Simulation summary

At the PW91 level, CdAs2 (space group I4122) (remark: without LO-TO splitting) shows a highest Γ-point phonon frequency of 252 cm^-1.